Calculated properties

trigonal SrPtWO6 (P312) was studied in MN15-L, where its hole effective mass mh* harmonically averaged over directions equals 1.469 mₑ.
Within r2SCAN meta-GGA, trigonal Al2GaN2As (P3m1) is found to have a volume of 13.8 Å³ per atom.
rhombohedral LuH2Cl (R-3m) (in the unit cell of LuH2Br) was studied in rVV10 (remark: without LO-TO splitting), where its ω_max(Γ) equals 1265 cm^-1.
Within SevenNet-l3i5 (machine-learned potential), rhombohedral CrRu2Sn (R-3m) is found to have a volume of 15.2 Å³ per atom.
Within r2SCAN meta-GGA, LaPdGe2Si (I4mm) (remark: without LO-TO splitting) is found to have an ω_max(Γ) of 332 cm^-1.
tetragonal CuHg2AlTe4 (I-4) was studied in PET-MAD-S 1.6 (machine-learned potential), where its volume equals 31.2 Å³ per atom.
monoclinic AuAlS2 (C2) was studied in PBE0, where its volume equals 23.0 Å³ per atom.
hexagonal Re3SnGe2 (P6/mmm) was studied in r2SCAN meta-GGA, where its lowest optical phonon frequency at Γ (imaginary shown as negative) equals -99.23 cm^-1.
Within HSE06 hybrid DFT, Mg3BN3 (P4/mmm) (-2% biaxial strain in the (001) plane) is found to have a computed lowest direct band-gap energy E_dir of 1.703 eV.
Within DFT (PBEsol), hexagonal BaRh3B2 (P6/mmm) (-1% biaxial strain parallel to (0001)) is found to have a volume of 13.6 Å³ per atom.
Within DFT (PBEsol), SrCa2Ga3 (P4/mmm) is found to have an isotropically averaged Drude plasma energy of 5.698 eV, a free-carrier plasma energy in the ab plane of 5.831 eV, a Drude plasma frequency for light polarized along c of 5.423 eV, a product of resistivity and electron mean free path, averaged over directions of 12.00 10⁻¹⁶ Ω m², a basal-plane ρλ of 11.67 10⁻¹⁶ Ω m² and a (ρλ)_c of 12.71 10⁻¹⁶ Ω m².
Within rVV10, rhombohedral ordered Ta0.75Nb0.25S2 (R-3m) is found to have a lowest optical phonon frequency at Γ (imaginary shown as negative) of 78.91 cm^-1.
Within HSE12, trigonal CaMg5As4 (P-3m1) (-4.5% biaxial strain parallel to (10-10)) is found to have a computed lowest direct band-gap energy E_dir of 2.217 eV, a strain energy of 31.77 meV atom⁻¹ and a mean in-plane normal stress in the tension-positive convention of -5.442 GPa.
Within rMS-RPBEl, trigonal RuPt3Ni2 (P3m1) is found to have a computed VBM–CBM gap of 0.00 eV.
Within DFT (PBEsol), monoclinic AuTlSe2 (C2) is found to have a calculated density of 8.555 g/cm³, an average distance from each atom to its closest neighbor of 2.514 Å, an a-axis lattice constant of 6.108 Å, a unit-cell parameter b of 6.143 Å, a conventional unit-cell parameter β of 91.65 ° and a mean distance d_avg of the 4 nearest atoms from the Tl site of 2.727 Å.
Within DFT-LDA, cubic CrMn2Ni (Fm-3m) (+3.6% biaxial (001) strain at constant perpendicular cell length) (remark: doubtful) is found to have a density of states within about 0.2 eV of the Fermi energy of 1.170 states/eV per atom, a Fermi-surface average of vF of 1.856 10⁵ m/s, a spin polarization near the Fermi level of -61.97 %, a maximum local spin moment of 2.181 μB, a strain energy of 35.51 meV atom⁻¹ and a mean in-plane normal stress in the tension-positive convention of 14.08 GPa.
tetragonal PbSi6C (P-42m) was studied in HSE06 hybrid DFT (remark: doubtful: it includes the strain energy of another functional's geometry), where its E_f equals 0.43 eV per atom.
TiNi3Li2 (P4/mmm) was studied in DFT (PBEsol), where its compression modulus equals 106 GPa.
Within r2SCAN meta-GGA, orthorhombic La2Ni2AsP (Amm2) is found to have a volume of 19.9 Å³ per atom.
Within rVV10, tetragonal Mo2Co (I4/mcm) is found to have a volume of 14.4 Å³ per atom.
triclinic ZnInGaSe3Te (P1) was studied in r2SCAN meta-GGA (remark: without LO-TO splitting), where its ω_max(Γ) equals 238 cm^-1.
1T-PdSe2 (P-3m1) (+2% uniaxial strain along [0001], other dimensions held) was studied in SCAN, where its density of states within about 0.2 eV of the Fermi energy equals 0.355 states/eV per atom and its Fermi-surface average of vF equals 4.704 10⁵ m/s.
Within EV93, RbK3Zn2As2H2 (Pm) (-3.6% uniaxial strain along [001]) is found to have a mean electronic dielectric constant ε∞ of 5.198 and a static refractive index n(0) averaged over directions of 2.280.
BaPt3Ag2 (P6/mmm) was studied in OFR2, where its density of states within about 0.2 eV of the Fermi energy equals 0.333 states/eV per atom.